CsNaCd₂Sb₂ (space group P3̄m1)
functional: MACE-MPA-0 (machine-learned potential)
remark: without LO-TO splitting
highest zone-center phonon: 165 cm⁻¹

Ti5Mo3 (space group P4/mmm)
functional: PBEsol
remark: without LO-TO splitting
highest zone-center phonon: 276 cm⁻¹

TaRu₃Si₂ (space group P4/mmm)
functional: PBEsol
remark: without LO-TO splitting
highest zone-center phonon: 416 cm⁻¹

Ti₄TaAl₅ (space group P4/mmm)
functional: SevenNet-l3i5 (machine-learned potential)
remark: without LO-TO splitting
highest zone-center phonon: 316 cm⁻¹